{"formula": "hexagonal molybdenum phosphide", "case": "spin-orbit: if heavy", "xc": "r²SCAN", "electrical resistivity due to phonon scattering at 300 K in the direction of highest conductivity (r²SCAN plus any spin-orbit coupling correction) [uOhm cm]": 9.09, "r2SCAN electrical resistivity anisotropy ratio (max/min, including any SOC correction)": 1.38, "r2SCAN Ziman electron-phonon resistivity at 77 K, SOC-corrected where applicable [uOhm cm]": 0.96, "temperature coefficient of the phonon-limited resistivity at 300 K (r2SCAN, with any spin-orbit correction) [% per K]": 0.411, "Drude momentum relaxation time of electrons at 300 K in r2SCAN, with any spin-orbit coupling correction included [fs]": 14.5, "r²SCAN intraband plasma frequency with spin-orbit coupling correction, if any [eV]": 5.51}
{"formula": "BaAg₄Cd", "sg": "No. 65", "case": "spin-orbit: if heavy", "xc": "r²SCAN", "electrical resistivity due to phonon scattering at 300 K in the direction of highest conductivity (r²SCAN plus any spin-orbit coupling correction) [uOhm cm]": 9.35, "r2SCAN electrical resistivity anisotropy ratio (max/min, including any SOC correction)": 3.50, "r2SCAN Ziman electron-phonon resistivity at 77 K, SOC-corrected where applicable [uOhm cm]": 3.82, "temperature coefficient of the phonon-limited resistivity at 300 K (r2SCAN, with any spin-orbit correction) [% per K]": 0.340, "Drude momentum relaxation time of electrons at 300 K in r2SCAN, with any spin-orbit coupling correction included [fs]": 9.1, "r²SCAN intraband plasma frequency with spin-orbit coupling correction, if any [eV]": 5.62}
{"formula": "Y4GaS3", "sg": "I4/mmm", "case": "spin-orbit: if heavy", "xc": "r²SCAN", "electrical resistivity due to phonon scattering at 300 K in the direction of highest conductivity (r²SCAN plus any spin-orbit coupling correction) [uOhm cm]": 23.45, "r2SCAN electrical resistivity anisotropy ratio (max/min, including any SOC correction)": 1.11, "r2SCAN Ziman electron-phonon resistivity at 77 K, SOC-corrected where applicable [uOhm cm]": 3.17, "temperature coefficient of the phonon-limited resistivity at 300 K (r2SCAN, with any spin-orbit correction) [% per K]": 0.374, "Drude momentum relaxation time of electrons at 300 K in r2SCAN, with any spin-orbit coupling correction included [fs]": 18.7, "unscreened plasma frequency ωp from the r²SCAN functional [eV]": 3.29}
{"formula": "MoRuB₄", "sg": "No. 59", "case": "spin-orbit: if heavy", "xc": "r²SCAN", "electrical resistivity due to phonon scattering at 300 K in the direction of highest conductivity (r²SCAN plus any spin-orbit coupling correction) [uOhm cm]": 5.39, "r2SCAN electrical resistivity anisotropy ratio (max/min, including any SOC correction)": 7.13, "resistivity due to phonon scattering at 77 K, calculated with Ziman's formula [uOhm cm]": 0.66, "temperature coefficient of the phonon-limited resistivity at 300 K (r2SCAN, with any spin-orbit correction) [% per K]": 0.478, "Drude momentum relaxation time of electrons at 300 K in r2SCAN, with any spin-orbit coupling correction included [fs]": 22.1, "r²SCAN intraband plasma frequency with spin-orbit coupling correction, if any [eV]": 4.51}
{"formula": "ZrNbSe₂", "sg": "No. 187", "case": "spin-orbit: if heavy", "xc": "r²SCAN", "electrical resistivity due to phonon scattering at 300 K in the direction of highest conductivity (r²SCAN plus any spin-orbit coupling correction) [uOhm cm]": 28.49, "r2SCAN electrical resistivity anisotropy ratio (max/min, including any SOC correction)": 1.43, "r2SCAN Ziman electron-phonon resistivity at 77 K, SOC-corrected where applicable [uOhm cm]": 6.25, "temperature coefficient of the phonon-limited resistivity at 300 K (r2SCAN, with any spin-orbit correction) [% per K]": 0.356, "Drude momentum relaxation time of electrons at 300 K in r2SCAN, with any spin-orbit coupling correction included [fs]": 8.2, "r²SCAN intraband plasma frequency with spin-orbit coupling correction, if any [eV]": 4.09}
{"formula": "Cu₃SeS₂", "sg": "No. 44", "case": "spin-orbit: if heavy", "xc": "r²SCAN", "electrical resistivity due to phonon scattering at 300 K in the direction of highest conductivity (r²SCAN plus any spin-orbit coupling correction) [uOhm cm]": 19.43, "r2SCAN electrical resistivity anisotropy ratio (max/min, including any SOC correction)": 1.41, "resistivity due to phonon scattering at 77 K, calculated with Ziman's formula [uOhm cm]": 3.87, "temperature coefficient of the phonon-limited resistivity at 300 K (r2SCAN, with any spin-orbit correction) [% per K]": 0.363, "Drude momentum relaxation time of electrons at 300 K in r2SCAN, with any spin-orbit coupling correction included [fs]": 8.0, "r²SCAN intraband plasma frequency with spin-orbit coupling correction, if any [eV]": 5.27}
{"formula": "ScZrN₂", "sg": "No. 123", "case": "spin-orbit: if heavy", "xc": "r²SCAN", "electrical resistivity due to phonon scattering at 300 K in the direction of highest conductivity (r²SCAN plus any spin-orbit coupling correction) [uOhm cm]": 15.99, "r2SCAN electrical resistivity anisotropy ratio (max/min, including any SOC correction)": 1.39, "r2SCAN Ziman electron-phonon resistivity at 77 K, SOC-corrected where applicable [uOhm cm]": 1.34, "temperature coefficient of the phonon-limited resistivity at 300 K (r2SCAN, with any spin-orbit correction) [% per K]": 0.448, "Drude momentum relaxation time of electrons at 300 K in r2SCAN, with any spin-orbit coupling correction included [fs]": 7.8, "r²SCAN intraband plasma frequency with spin-orbit coupling correction, if any [eV]": 5.95}
{"formula": "Zr₄BeB₇", "sg": "No. 35", "xc": "r²SCAN", "electrical resistivity due to phonon scattering at 300 K in the direction of highest conductivity (r²SCAN plus any spin-orbit coupling correction) [uOhm cm]": 6.59}
{"formula": "Y₃SiSe₂", "sg": "No. 71", "case": "spin-orbit: if heavy", "xc": "r²SCAN", "electrical resistivity due to phonon scattering at 300 K in the direction of highest conductivity (r²SCAN plus any spin-orbit coupling correction) [uOhm cm]": 17.06, "r2SCAN electrical resistivity anisotropy ratio (max/min, including any SOC correction)": 1.22, "r2SCAN Ziman electron-phonon resistivity at 77 K, SOC-corrected where applicable [uOhm cm]": 2.78, "temperature coefficient of the phonon-limited resistivity at 300 K (r2SCAN, with any spin-orbit correction) [% per K]": 0.369, "Drude momentum relaxation time of electrons at 300 K in r2SCAN, with any spin-orbit coupling correction included [fs]": 15.6, "r²SCAN intraband plasma frequency with spin-orbit coupling correction, if any [eV]": 4.02}
{"formula": "Nb₃Mo₂Ru₂Ga₂", "sg": "No. 139", "case": "spin-orbit: if heavy", "xc": "r²SCAN", "electrical resistivity due to phonon scattering at 300 K in the direction of highest conductivity (r²SCAN plus any spin-orbit coupling correction) [uOhm cm]": 20.54, "r2SCAN electrical resistivity anisotropy ratio (max/min, including any SOC correction)": 5.38, "r2SCAN Ziman electron-phonon resistivity at 77 K, SOC-corrected where applicable [uOhm cm]": 3.46, "temperature coefficient of the phonon-limited resistivity at 300 K (r2SCAN, with any spin-orbit correction) [% per K]": 0.375, "Drude momentum relaxation time of electrons at 300 K in r2SCAN, with any spin-orbit coupling correction included [fs]": 13.4, "r²SCAN intraband plasma frequency with spin-orbit coupling correction, if any [eV]": 3.60}
{"formula": "NiZnAl4", "sg": "R-3m", "case": "spin-orbit: if heavy", "xc": "r²SCAN", "electrical resistivity due to phonon scattering at 300 K in the direction of highest conductivity (r²SCAN plus any spin-orbit coupling correction) [uOhm cm]": 7.01, "r2SCAN electrical resistivity anisotropy ratio (max/min, including any SOC correction)": 1.57, "r2SCAN Ziman electron-phonon resistivity at 77 K, SOC-corrected where applicable [uOhm cm]": 0.82, "temperature coefficient of the phonon-limited resistivity at 300 K (r2SCAN, with any spin-orbit correction) [% per K]": 0.396, "Drude momentum relaxation time of electrons at 300 K in r2SCAN, with any spin-orbit coupling correction included [fs]": 14.8, "r²SCAN intraband plasma frequency with spin-orbit coupling correction, if any [eV]": 6.43}
{"formula": "Y₅As₄Se", "sg": "No. 87", "case": "spin-orbit: if heavy", "xc": "r²SCAN", "electrical resistivity due to phonon scattering at 300 K in the direction of highest conductivity (r²SCAN plus any spin-orbit coupling correction) [uOhm cm]": 17.38, "r2SCAN electrical resistivity anisotropy ratio (max/min, including any SOC correction)": 1.06, "r2SCAN Ziman electron-phonon resistivity at 77 K, SOC-corrected where applicable [uOhm cm]": 2.39, "temperature coefficient of the phonon-limited resistivity at 300 K (r2SCAN, with any spin-orbit correction) [% per K]": 0.369, "Drude momentum relaxation time of electrons at 300 K in r2SCAN, with any spin-orbit coupling correction included [fs]": 21.9, "r²SCAN intraband plasma frequency with spin-orbit coupling correction, if any [eV]": 3.52}
{"formula": "TiGeSi", "sg": "No. 15", "xc": "r²SCAN", "electrical resistivity due to phonon scattering at 300 K in the direction of highest conductivity (r²SCAN plus any spin-orbit coupling correction) [uOhm cm]": 12.13}
{"formula": "ZnGa₃As₄", "sg": "No. 121", "case": "spin-orbit: if heavy", "xc": "r²SCAN", "electrical resistivity due to phonon scattering at 300 K in the direction of highest conductivity (r²SCAN plus any spin-orbit coupling correction) [uOhm cm]": 26.61, "r2SCAN electrical resistivity anisotropy ratio (max/min, including any SOC correction)": 1.01, "resistivity due to phonon scattering at 77 K, calculated with Ziman's formula [uOhm cm]": 3.84, "temperature coefficient of the phonon-limited resistivity at 300 K (r2SCAN, with any spin-orbit correction) [% per K]": 0.371, "Drude momentum relaxation time of electrons at 300 K in r2SCAN, with any spin-orbit coupling correction included [fs]": 13.1, "r²SCAN intraband plasma frequency with spin-orbit coupling correction, if any [eV]": 3.74}
{"formula": "LiYB4", "sg": "Cmmm", "case": "spin-orbit: if heavy", "xc": "r²SCAN", "electrical resistivity due to phonon scattering at 300 K in the direction of highest conductivity (r²SCAN plus any spin-orbit coupling correction) [uOhm cm]": 19.38, "r2SCAN electrical resistivity anisotropy ratio (max/min, including any SOC correction)": 2.83, "r2SCAN Ziman electron-phonon resistivity at 77 K, SOC-corrected where applicable [uOhm cm]": 1.18, "phonon-limited (1/ρ)(dρ/dT) at T = 300 K [% per K]": 0.573, "Drude momentum relaxation time of electrons at 300 K in r2SCAN, with any spin-orbit coupling correction included [fs]": 9.3, "r²SCAN intraband plasma frequency with spin-orbit coupling correction, if any [eV]": 4.04}
{"formula": "La₃GeSe₂", "sg": "No. 71", "xc": "r²SCAN", "electrical resistivity due to phonon scattering at 300 K in the direction of highest conductivity (r²SCAN plus any spin-orbit coupling correction) [uOhm cm]": 24.30}
{"formula": "Sc₂AlSi₂", "sg": "No. 71", "case": "spin-orbit: if heavy", "xc": "r²SCAN", "electrical resistivity due to phonon scattering at 300 K in the direction of highest conductivity (r²SCAN plus any spin-orbit coupling correction) [uOhm cm]": 12.54, "r2SCAN electrical resistivity anisotropy ratio (max/min, including any SOC correction)": 2.75, "r2SCAN Ziman electron-phonon resistivity at 77 K, SOC-corrected where applicable [uOhm cm]": 1.71, "temperature coefficient of the phonon-limited resistivity at 300 K (r2SCAN, with any spin-orbit correction) [% per K]": 0.408, "Drude momentum relaxation time of electrons at 300 K in r2SCAN, with any spin-orbit coupling correction included [fs]": 13.3, "r²SCAN intraband plasma frequency with spin-orbit coupling correction, if any [eV]": 4.31}
{"formula": "Zr2N", "sg": "P42/mnm", "case": "spin-orbit: if heavy", "xc": "r²SCAN", "electrical resistivity due to phonon scattering at 300 K in the direction of highest conductivity (r²SCAN plus any spin-orbit coupling correction) [uOhm cm]": 15.54, "r2SCAN electrical resistivity anisotropy ratio (max/min, including any SOC correction)": 2.82, "r2SCAN Ziman electron-phonon resistivity at 77 K, SOC-corrected where applicable [uOhm cm]": 2.68, "temperature coefficient of the phonon-limited resistivity at 300 K (r2SCAN, with any spin-orbit correction) [% per K]": 0.420, "Drude momentum relaxation time of electrons at 300 K in r2SCAN, with any spin-orbit coupling correction included [fs]": 11.3, "r²SCAN intraband plasma frequency with spin-orbit coupling correction, if any [eV]": 3.98}
{"formula": "copper dialuminide", "sg": "No. 123", "xc": "r²SCAN", "electrical resistivity due to phonon scattering at 300 K in the direction of highest conductivity (r²SCAN plus any spin-orbit coupling correction) [uOhm cm]": 4.70}
{"formula": "YBeSi", "sg": "No. 194", "case": "spin-orbit: if heavy", "xc": "r²SCAN", "electrical resistivity due to phonon scattering at 300 K in the direction of highest conductivity (r²SCAN plus any spin-orbit coupling correction) [uOhm cm]": 15.10, "r2SCAN electrical resistivity anisotropy ratio (max/min, including any SOC correction)": 1.31, "r2SCAN Ziman electron-phonon resistivity at 77 K, SOC-corrected where applicable [uOhm cm]": 1.33, "temperature coefficient of the phonon-limited resistivity at 300 K (r2SCAN, with any spin-orbit correction) [% per K]": 0.425, "Drude momentum relaxation time of electrons at 300 K in r2SCAN, with any spin-orbit coupling correction included [fs]": 14.6, "r²SCAN intraband plasma frequency with spin-orbit coupling correction, if any [eV]": 4.51}
{"formula": "ScZr₅Be₂B₁₀", "sg": "No. 38", "case": "spin-orbit: if heavy", "xc": "r²SCAN", "electrical resistivity due to phonon scattering at 300 K in the direction of highest conductivity (r²SCAN plus any spin-orbit coupling correction) [uOhm cm]": 8.50, "r2SCAN electrical resistivity anisotropy ratio (max/min, including any SOC correction)": 2.08, "r2SCAN Ziman electron-phonon resistivity at 77 K, SOC-corrected where applicable [uOhm cm]": 0.51, "phonon-limited (1/ρ)(dρ/dT) at T = 300 K [% per K]": 0.515, "Drude momentum relaxation time of electrons at 300 K in r2SCAN, with any spin-orbit coupling correction included [fs]": 24.5, "r²SCAN intraband plasma frequency with spin-orbit coupling correction, if any [eV]": 4.37}
{"formula": "molybdenum", "xc": "r²SCAN", "electrical resistivity due to phonon scattering at 300 K in the direction of highest conductivity (r²SCAN plus any spin-orbit coupling correction) [uOhm cm]": 5.46}
{"formula": "Nb₂CAs MAX phase", "case": "spin-orbit: if heavy", "xc": "r²SCAN", "electrical resistivity due to phonon scattering at 300 K in the direction of highest conductivity (r²SCAN plus any spin-orbit coupling correction) [uOhm cm]": 14.84, "r2SCAN electrical resistivity anisotropy ratio (max/min, including any SOC correction)": 1.37, "r2SCAN Ziman electron-phonon resistivity at 77 K, SOC-corrected where applicable [uOhm cm]": 1.84, "temperature coefficient of the phonon-limited resistivity at 300 K (r2SCAN, with any spin-orbit correction) [% per K]": 0.411, "Drude momentum relaxation time of electrons at 300 K in r2SCAN, with any spin-orbit coupling correction included [fs]": 10.3, "r²SCAN intraband plasma frequency with spin-orbit coupling correction, if any [eV]": 5.13}
{"formula": "Ca₂Mg₂Cu₃Zn₁₂", "sg": "No. 166", "case": "spin-orbit: if heavy", "xc": "r²SCAN", "electrical resistivity due to phonon scattering at 300 K in the direction of highest conductivity (r²SCAN plus any spin-orbit coupling correction) [uOhm cm]": 12.64, "r2SCAN electrical resistivity anisotropy ratio (max/min, including any SOC correction)": 1.17, "r2SCAN Ziman electron-phonon resistivity at 77 K, SOC-corrected where applicable [uOhm cm]": 2.34, "temperature coefficient of the phonon-limited resistivity at 300 K (r2SCAN, with any spin-orbit correction) [% per K]": 0.358, "Drude momentum relaxation time of electrons at 300 K in r2SCAN, with any spin-orbit coupling correction included [fs]": 13.2, "r²SCAN intraband plasma frequency with spin-orbit coupling correction, if any [eV]": 5.15}